DFT results

[WC] Pt4Cu3 (space group R3): calculated electronic band gap = 0.0 eV
[DFT-PBEsol] HfZrSi2As2 (space group P4mm) (remark: without LO-TO splitting): highest phonon wavenumber at q = 0 (without LO–TO splitting) = 329 cm⁻¹
[DFT-r2SCAN] GaFrO2 (space group I-42d, no. 122), -2.4% isotropic strain within the (001) plane (remark: without LO-TO splitting): highest phonon wavenumber at q = 0 (without LO–TO splitting) = 841 cm⁻¹
[DFT-HSE06] Cu3Fe2 (space group I4/mmm, no. 139): volume = 12 Å3/atom